First-principles data

1. CuSiO3 [P4/m]: r2SCAN+U+rVV10 total magnetic moment per atom 0.00 Bohr magnetons per atom
2. ScIn<sub>3</sub>S<sub>6</sub> [P-31m]: r2SCAN+rVV10 total magnetic moment per atom 0.00 Bohr magnetons per atom
3. MgMo<sub>3</sub>O<sub>6</sub> [C2]: r2SCAN+U total magnetic moment per atom 0.20 Bohr magnetons per atom
4. Hf<sub>5</sub>Co<sub>8</sub>Rh<sub>2</sub>In<sub>5</sub> [I4/m]: r2SCAN total magnetic moment per atom 0.00 Bohr magnetons per atom
5. Zr(HPO<sub>4</sub>)F<sub>2</sub> [P2]: r2SCAN total magnetic moment per atom 0.00 Bohr magnetons per atom
6. Cu<sub>2</sub>Zn<sub>3</sub>S<sub>4</sub> [Cmm2]: r2SCAN+rVV10 total magnetic moment per atom 0.00 Bohr magnetons per atom
7. NbPd<sub>3</sub>Te<sub>3</sub> [C2/m]: r2SCAN+rVV10 total magnetic moment per atom 0.00 Bohr magnetons per atom
8. K2Se2O7 [C2/c]: HSE06 total magnetic moment per atom 0.00 Bohr magnetons per atom
9. LiCdCo<sub>2</sub>Mn<sub>4</sub>S<sub>8</sub> [P-42m]: r2SCAN total magnetic moment per atom 0.81 Bohr magnetons per atom
10. SnGeS<sub>3</sub> [P2<sub>1</sub>/c]: rev-vdW-DF2 total magnetic moment per atom 0.00 Bohr magnetons per atom
11. CsPF<sub>6</sub> [F-43m]: r2SCAN total magnetic moment per atom 0.00 Bohr magnetons per atom
12. Rb<sub>3</sub>Cu<sub>2</sub>Cl<sub>9</sub> [R-3c]: r2SCAN total magnetic moment per atom 0.00 Bohr magnetons per atom
13. zinc-blende InSb [F-43m]: r2SCAN+rVV10 total magnetic moment per atom 0.00 Bohr magnetons per atom
14. KP<sub>3</sub>I<sub>4</sub> [P2<sub>1</sub>/c]: r2SCAN+rVV10 total magnetic moment per atom 0.00 Bohr magnetons per atom
15. Bi2CuCoO6 [C2/m]: r2SCAN+U+rVV10 total magnetic moment per atom 0.00 Bohr magnetons per atom
16. Ga<sub>3</sub>N<sub>2</sub> [P-4m2]: r2SCAN total magnetic moment per atom 0.00 Bohr magnetons per atom